Computed values

With hybrid DFT (HSE06), we obtain for Al₇As₇InP in Cm a theoretical minimum direct energy gap of 2.124 eV.
Calculations on davemaoite (CaO₃Si) in Pm-3m (uniaxial strain ε = -4.5% along [001]) with DFT (PBEsol) yield a theoretical minimum direct energy gap of 5.288 eV.